hcp Ti(10-10), 10.1 Å film by DFT-LDA (remark: doubtful: it includes the strain energy of another functional's geometry) -> surface energy 2.33 J/m² [lab value: Ti (P63/mmc): mean surface energy = 1.7 J/m²]